DFT (r2SCAN) predicts that ZrIrSi2 (Cmcm, orthorhombic) has a mean ε2 over 800–2500 nm (interband only, no Drude term) of 35. DFT (r2SCAN) predicts that IrAl6Ge2 (P-62m, hexagonal) has a mean ε2 over 800–2500 nm (interband only, no Drude term) of 27. DFT (r2SCAN) predicts that WCr4Ir (F-43m) has a mean ε2 over 800–2500 nm (interband only, no Drude term) of 68. DFT (r2SCAN) predicts that Sc2Mg2PdPt2Zn (P-4m2, tetragonal) has a mean ε2 over 800–2500 nm (interband only, no Drude term) of 36. DFT (r2SCAN) gives Sr5Si4 (C2/m, monoclinic) a mean ε2 over 800–2500 nm (interband only, no Drude term) of 8.8. DFT (r2SCAN) predicts that Hf2InB2 (Cmmm, orthorhombic) has a mean ε2 over 800–2500 nm (interband only, no Drude term) of 19. DFT (r2SCAN) predicts that Ru2PdGa3 (Cmmm) has a mean ε2 over 800–2500 nm (interband only, no Drude term) of 17. DFT (r2SCAN) gives ScO (Fm-3m) a mean ε2 over 800–2500 nm (interband only, no Drude term) of 2.8. r²SCAN+rVV10 predicts that Ga2CrTe4 (P-3m1) has a mean ε2 over 800–2500 nm (interband only, no Drude term) of 4.2. DFT (r2SCAN) gives ZrTaMo (Imma) a mean ε2 over 800–2500 nm (interband only, no Drude term) of 44. DFT (r2SCAN) gives CaCoZnGa2 (P4/mmm) a mean ε2 over 800–2500 nm (interband only, no Drude term) of 11. DFT (r2SCAN) predicts that La2NiGa7 (I41md, tetragonal) has a mean ε2 over 800–2500 nm (interband only, no Drude term) of 48. DFT (r2SCAN) gives CaLaNi2Ge4 (Amm2, orthorhombic) a mean ε2 over 800–2500 nm (interband only, no Drude term) of 26. DFT (r2SCAN) gives Y2ThRu3 (P-3m1, trigonal) a mean ε2 over 800–2500 nm (interband only, no Drude term) of 32. DFT (r2SCAN) gives Hf2FeIr (P4/mmm, tetragonal) a mean ε2 over 800–2500 nm (interband only, no Drude term) of 27. DFT (r2SCAN) predicts that ErZrSb (I4/mmm, tetragonal) has a mean ε2 over 800–2500 nm (interband only, no Drude term) of 25. DFT (r2SCAN) predicts that SrCu4Sn2 (I4/mcm, tetragonal) has a mean ε2 over 800–2500 nm (interband only, no Drude term) of 19. DFT (r2SCAN) predicts that HfRhIn5 (P4/mmm, tetragonal) has a mean ε2 over 800–2500 nm (interband only, no Drude term) of 26. DFT (r2SCAN) predicts that TiTa2Rh5 (Pbam, orthorhombic) has a mean ε2 over 800–2500 nm (interband only, no Drude term) of 38. DFT (r2SCAN) predicts that Pd3Au4Zn2 (Immm, orthorhombic) has a mean ε2 over 800–2500 nm (interband only, no Drude term) of 23. DFT (r2SCAN) predicts that Zr6ZnAl (P4/mmm, tetragonal) has a mean ε2 over 800–2500 nm (interband only, no Drude term) of 52. DFT (r2SCAN) gives MgNiIn2 (Cmcm) a mean ε2 over 800–2500 nm (interband only, no Drude term) of 32. DFT (r2SCAN) predicts that ScHfTi (Cmcm, orthorhombic) has a mean ε2 over 800–2500 nm (interband only, no Drude term) of 35. DFT (r2SCAN) predicts that FeIrGa (P-62m, hexagonal) has a mean ε2 over 800–2500 nm (interband only, no Drude term) of 35.